We ran GGA-PBEsol on Ba2ZrTiO6 (P4/mmm, No. 123) (+1.6% uniaxial deformation along [001]) and found that its average volume per atom is 13.8 A^3/atom. We ran GGA-PBE on GaAlAsSb (Pmm2) (+2% uniaxial strain along [100]) and found that its maximum first-shell bond length around aluminum is 2.655 angstrom and its average strain perpendicular to the loading direction is -0.475 %. We ran r2SCAN meta-GGA on Ru2Rh (Cmcm, No. 63) (-1% equibiaxial strain in (100)) and found that its average volume per atom is 13.4 A^3/atom. We ran GGA-PBEsol on TiGe3O8 (Immm, No. 71) (with the lattice vectors of SiGe3O8) and found that its wavenumber of the lowest-lying optical phonon at the Brillouin zone centre (negative if imaginary) is 82.81 cm⁻¹, its average electronic part of the relative permittivity is 4.931 and its directionally averaged long-wavelength refractive index is 2.221. When Ba3In2O6 (I4/mmm, No. 139) (-2.4% equibiaxial strain in (100)) is calculated with DFT-LDA, the hole effective mass m_h* harmonically averaged over directions is 1.042 m_e. When Ba3Ti2SnO9 (Cmmm, No. 65) (-1% equibiaxial strain in (001)) is calculated with rigid-ion Morse (force field), the strain energy per atom is 2.093 meV/atom and the mean biaxial stress (tension positive) is -2.590 GPa. We ran GGA-PBEsol on CaPbNb2O6 (P4/mmm, No. 123) and found that its density of states within about 0.2 eV of the Fermi energy is 0.329 states/eV per atom and its relative total energy (P4mm phase taken as zero) is 1.68 meV/atom. We ran DFT-LDA on HfNbSn2Se8 (Cm, No. 8) (with the lattice vectors of HfNbSn2S8) and found that its computed E_g is 0.00 eV. When Ga4Sb3Bi (Pmm2, No. 25) is calculated with GGA-PBEsol, the average volume per atom is 29.3 A^3/atom. When Mo2NbCN2 (P3m1, No. 156) (with the lattice vectors of Ta2NbCN2) is calculated with optB88-vdW, the density of states within about 0.2 eV of the Fermi energy is 0.349 states/eV per atom. When HfNbCN (R3m, No. 160) is calculated with SevenNet-l3i5 (machine-learned potential), the formation energy per atom is -1.13 eV/atom. When Li2GeMoO6 (R-3, No. 148) (under +4.5% shear between [11-20] and [1-100]) is calculated with HSE06@PBE, the computed lowest direct band-gap energy E_dir is 4.289 eV. When Nb2CoB2 (P4/mnc) is calculated with GGA-PBE, the average volume per atom is 11.4 A^3/atom. We ran optB86b-vdW on ZrSn3S4Se4 (P3m1, No. 156) (+2.4% equibiaxial strain in (0001)) and found that its CBM effective mass is 0.51 m_e. We ran DFT-LDA on Sc2InGaS6 (Cm, No. 8) ((001)-plane biaxial strain: +2%, cell clamped out of plane) and found that its CBM effective mass is 0.83 m_e. We ran GGA-PBE on YInN2 (P4/mmm) and found that its elastic stiffness c44 is 104.2 GPa, its Poisson's ratio from the Hill-averaged bulk and shear moduli is 0.231, its isotropic aggregate V_P is 6.428 km s⁻¹, its transverse sound velocity v_t of the polycrystalline aggregate is 3.804 km s⁻¹ and its elastic Debye temperature θ_D is 520.1 K. When MgZn3S2Se2 (P3m1, No. 156) (+2% uniaxial deformation along [1-100]) is calculated with GGA-PBEsol, the a-axis lattice constant is 3.976 angstrom, the lattice constant c is 12.91 angstrom, the crystal density is 4.216 g cm⁻³, the mean nearest-neighbour distance is 2.394 angstrom, the minimum first-shell distance around S is 2.329 angstrom and the maximum first-shell bond length around sulfur is 2.451 angstrom. We ran HSE06@PBE on GeSnO4 (P-4m2, No. 115) and found that its computed lowest direct band-gap energy E_dir is 2.164 eV. We ran r2SCAN meta-GGA on tetragonal scheelite BiVO4 and found that its net magnetization is 0.00 μB/atom. When a sheet of C (+1.6% biaxial strain in its plane) is calculated with WC, the wavenumber of the lowest-lying optical phonon at the Brillouin zone centre (negative if imaginary) is 878.6 cm⁻¹. When hcp Os (+1.5% equibiaxial strain in (0001)) is calculated with r2SCAN meta-GGA, the wavenumber of the lowest-lying optical phonon at the Brillouin zone centre (negative if imaginary) is 167.8 cm⁻¹. We ran DFT-LDA on CrCo2Al (Fm-3m, No. 225) (+2.4% equibiaxial strain in (001)) and found that its net magnetization is 0.75 μB/atom. In experiments on unstrained CrCo2Al (Fm-3m), the saturation moment per atom is 0.325 μB (approximate value, sample possibly site-disordered). We ran GGA-PBEsol on Yb2RbTlS2Se2 (R3m, No. 160) (-3.6% equibiaxial strain in (0001)) and found that its a-axis lattice constant is 3.895 angstrom, its lattice constant c is 46.13 angstrom, its crystal density is 7.053 g cm⁻³, its mean nearest-neighbour distance is 2.833 angstrom, its minimum first-shell distance around Tl is 3.084 angstrom and its maximum first-shell bond length around thallium is 3.132 angstrom. We ran PET-OMat-S (machine-learned potential) on MnCoPdNi (Pmmm, No. 47) ((100)-plane biaxial strain: -3%, cell clamped out of plane) and found that its strain energy per atom is 21.59 meV/atom and its mean biaxial stress (tension positive) is -9.200 GPa. When Ti4CdSnC2 (P-6m2, No. 187) (-1.2% equibiaxial strain in (0001)) is calculated with DFT-LDA, the computed E_g is 0.00 eV. We ran HSE06@PBE on NaBiO2 (P4mm, No. 99) (remark: doubtful: the k-points may have missed a band edge, or a crossing of bands) and found that its computed E_g is 2.36 eV. We ran MACE-MPA-0 (machine-learned potential) on Mo7W (Im-3m, No. 229) and found that its average volume per atom is 15.7 A^3/atom. When ScInN2 (P4/mmm, No. 123) is calculated with GW (G₀W₀@PBE), the computed E_g is 0.89 eV. When BaHfZn2 (P4/mmm, No. 123) (-1% uniaxial deformation along [110]) is calculated with SevenNet-l3i5 (machine-learned potential) (remark: doubtful: it relaxed to a cell whose proportions differ from the given one's by over 8%), the average volume per atom is 24.5 A^3/atom. We ran AM05 on Ni2Ge (P63/mmc, No. 194) and found that its computed E_g is 0.00 eV. When CoGa2 (P4/mmm, No. 123) (with the lattice vectors of AgGa2) is calculated with r2SCAN meta-GGA, the density of states within about 0.2 eV of the Fermi energy is 0.670 states/eV per atom, the Fermi-surface average of v_F is 3.943 10⁵ m/s, the electron spin polarization in an energy window around E_F is -44.72 % and the highest spin magnetic moment among all atomic sites is 1.366 μB. We ran GGA-PBE on La2MgMoO6 (R-3, No. 148) and found that its crystal density is 6.418 g cm⁻³, its mean nearest-neighbour distance is 2.109 angstrom, its a-axis lattice constant is 5.713 angstrom, its lattice constant c is 13.57 angstrom and its mean Mg-site bond distance (CN = 6) is 2.072 angstrom.